Simulation summary

Q: What does GGA-PBEsol give for ordered Ti2In0.5Al0.5 in P-6m2?
A: The heat of formation is -0.23 eV atom⁻¹.

Q: What does DFT-LDA give for CuRh2Zr in P4/mmm?
A: The heat of formation is -0.62 eV atom⁻¹.

Q: What does optB86b-vdW give for Ba4Au2CuAgAs4 in Imm2 (remark: doubtful: it includes the strain energy of another functional's geometry)?
A: The heat of formation is -0.89 eV atom⁻¹.

Q: What does GGA-PBEsol give for WTaSi2 in Amm2?
A: The heat of formation is -0.27 eV atom⁻¹.

Task: estimate the LAK result for SnIn2AgAu2 in P-4m2 (remark: doubtful: it includes the strain energy of another functional's geometry).
Answer: heat of formation -0.09 eV atom⁻¹

Task: estimate the HSE result for LiSeAsS in Pm.
Answer: heat of formation -0.65 eV atom⁻¹

Q: What does HSE give for K2RbLiOI2 in I4mm?
A: The heat of formation is -1.43 eV atom⁻¹.

Q: What does r2SCAN+SOC give for Bi2Ca2Sr in P-3m1?
A: The heat of formation is -1.07 eV atom⁻¹.

Q: What does r2SCAN+D3(BJ)-ATM give for RbCdInBr6 in P312?
A: The heat of formation is -1.44 eV atom⁻¹.

Task: estimate the MS-B86bl result for InTi2N in R3m.
Answer: heat of formation -1.03 eV atom⁻¹

Task: estimate the r²SCAN result for ZnHg2SnTe4 in Pmm2.
Answer: heat of formation -0.20 eV atom⁻¹

Q: What does DFT-LDA give for WScMgCaO6 in Cm (remark: doubtful: it includes the strain energy of another functional's geometry)?
A: The heat of formation is -3.11 eV atom⁻¹.

Task: estimate the PET-OMAD-S+D3(BJ) (machine-learned potential) result for LuNaTe2 in R-3m.
Answer: heat of formation -1.08 eV atom⁻¹

Q: What does r2SCAN+rVV10 give for LuInN2 in I41/amd (remark: doubtful: it includes the strain energy of another functional's geometry)?
A: The heat of formation is -1.09 eV atom⁻¹.

Task: estimate the r²SCAN result for CuRhHf2 in P4/mmm.
Answer: heat of formation -0.49 eV atom⁻¹

Q: What does GGA-PBEsol give for Zr6Ge2Al in P-62m?
A: The heat of formation is -0.59 eV atom⁻¹.